harmonic transition-state theory on RPBE//rev-vdW-DF2 gives the reaction Ru(acac)2(CO)2* → Ru(acac)2(CO)* + CO* on Al-terminated RuAl(100) precovered with 1.9 acac per nm² (1.61 nm² cell, acac: acetylacetonate) (remark: any barrier to entering the layer is left out; may be too fast, as any rise to the separated fragments isn't counted) a log10 γ (reaction probability per gas-phase collision with the surface, no blocking by the layer, 300 °C) of -18.3.
harmonic transition-state theory on RPBE//rev-vdW-DF2 gives the reaction Mo((CH3)3CN)2(N(CH3)2)2* → Mo(CH3C(CH2)(CH3)N)((CH3)3CN)(N(CH3)2)2* + H* on Mo(321) precovered with 3.0 N(CH3)2 per nm² (cell cross-section 1.67 nm^2) (remark: any barrier to entering the layer is left out; may be too fast, as any rise to the separated fragments isn't counted) a log10 γ (reaction probability per gas-phase collision with the surface, no blocking by the layer, 300 °C) of -68.6.
harmonic transition-state theory on r²SCAN+rVV10//rev-vdW-DF2 predicts that bond scission in SiH₃N(CH₃)₂* to give N(CH₃)₂* and SiH₃* on Si-terminated Mo₃Si(110) with a pre-existing O adlayer of 16.3 atoms per nm² (cell cross-section 1.35 nm^2) (remark: the same calculation in rev-vdW-DF2 missed its lab check on clean surfaces' barriers; the barrier may be too high, as the path starts above the reactants' lowest state; the surface itself rearranges; counts from the reactant's rearranged layer; the top may be too high, as its layer is in a higher form than the reactant's; the search may have missed a lower arrangement of the layer; may include a further rebuilding of the surface; any barrier to entering the layer is left out; may be too fast, as any rise to the separated fragments isn't counted) has a log10 γ (reaction probability per gas-phase collision with the surface, no blocking by the layer, 300 °C) of -7.3.
harmonic transition-state theory on RPBE//rev-vdW-DF2 gives the reaction Ru(dmpd)2* → Ru(CH3C(CH)CHC(CH2)CH3)(dmpd)* + H* on Ru(0001) precovered with 1.3 dmpd per nm² (1.59 nm² cell, dmpd: 2,4-dimethylpentadienyl) (remark: any barrier to entering the layer is left out; may be too fast, as any rise to the separated fragments isn't counted) a log10 γ (reaction probability per gas-phase collision with the surface, no blocking by the layer, 300 °C) of -22.7.
harmonic transition-state theory on rev-vdW-DF2 gives N₂H₄* decomposition to 2 NH₂* on the acetylacetonate-covered Rh(211) surface (1.7 ligands/nm²) (1.78 nm² cell, acac: acetylacetonate) (remark: this method missed its lab check on clean surfaces' barriers; any barrier to entering the layer is left out) a log10 γ (reaction probability per gas-phase collision with the surface, no blocking by the layer, 300 °C) of 0.0.
harmonic transition-state theory on RPBE//rev-vdW-DF2 gives the reaction Ni(CH2CHCH2)(Cp)* → Ni(CH2CHCH)(Cp)* + H* on Ni/Si-terminated NiSi(111) precovered with 2.6 N(CH3)2 per nm² (cell cross-section 1.16 nm^2) (remark: the layer rearranges into a higher form than its reference, and a lower one may exist; the barrier may be too low, as DFT didn't follow the whole path; any barrier to entering the layer is left out; may be too fast, as any rise to the separated fragments isn't counted) a log10 γ (reaction probability per gas-phase collision with the surface, no blocking by the layer, 300 °C) of -22.8.
harmonic transition-state theory on optB88-vdW//rev-vdW-DF2 predicts that SiHCl₃* → SiCl₃* + H* on Si-terminated C54-TiSi₂(111) with 13.2 F/nm² preadsorbed (cell cross-section 1.36 nm^2) (remark: the same calculation in rev-vdW-DF2 missed its lab check on clean surfaces' barriers; the barrier may be too high, as the path starts above the reactants' lowest state; the surface itself rearranges; counts from the reactant's rearranged layer; the top may be too high, as its layer is in a higher form than the reactant's; the search may have missed a lower arrangement of the layer; may include a further rebuilding of the surface; the layer is metastable; may be too fast, as any rise to the separated fragments isn't counted) has a log10 γ (reaction probability per gas-phase collision with the surface, no blocking by the layer, 300 °C) of -18.1.
harmonic transition-state theory on rev-vdW-DF2 gives the bond-breaking step IrCl(CO)₃* → Ir(CO)₃* + Cl* on zinc-precovered iridium (111), 15.5 Zn nm⁻² (cell cross-section 1.03 nm^2) (remark: this method missed its lab check on clean surfaces' barriers; DFT didn't follow the whole path; may be too fast, as any rise to the separated fragments isn't counted) a log10 of the reactive sticking probability at 300 °C of 0.0.
harmonic transition-state theory on r²SCAN+rVV10//rev-vdW-DF2 predicts that the reaction Co(CO)3(NO)* → Co(CO)2(NO)* + CO* on Co/Si-terminated CoSi(100) precovered with 13.7 Si per nm² (1.17 nm² cell) (remark: the same calculation in rev-vdW-DF2 missed its lab check on clean surfaces' barriers; the slab's lower magnetic state isn't used; may be too fast, as any rise to the separated fragments isn't counted) has a log10 of the reactive sticking probability at 300 °C of 0.0.
harmonic transition-state theory on rev-vdW-DF2 predicts that the surface reaction SiH₃N(CH₃)₂* → SiH₂N(CH₃)₂* + H* on silicon-terminated tetragonal WSi₂(112) precovered with 9.6 CO/nm² (cell cross-section 1.24 nm^2) (remark: this method missed its lab check on clean surfaces' barriers; the layer has a lower arrangement that the search missed; the barrier may be far too high, as the path may not begin at the reactant's lowest pose; the saddle has no imaginary mode on a rigid slab; the surface itself rearranges; counts from the reactant's rearranged layer; the search may have missed a lower arrangement of the layer; may include a further rebuilding of the surface; the layer is metastable; any barrier to entering the layer is left out; may be too fast, as any rise to the separated fragments isn't counted) has a log10 γ (reaction probability per gas-phase collision with the surface, no blocking by the layer, 300 °C) of -6.2.
harmonic transition-state theory on optB88-vdW//rev-vdW-DF2 gives the reaction NbF5* → NbF4* + F* on Si-terminated NbSi2(10-12) precovered with 6.5 CH3 per nm² (1.53 nm² cell) (remark: the same calculation in rev-vdW-DF2 missed its lab check on clean surfaces' barriers; the surface itself rearranges; the layer rearranges into a higher form than its reference, and a lower one may exist; may include a further rebuilding of the surface; only an estimate, as no saddle converged; may be too fast, as any rise to the separated fragments isn't counted) a log10 γ (reaction probability per gas-phase collision with the surface, no blocking by the layer, 300 °C) of -9.4.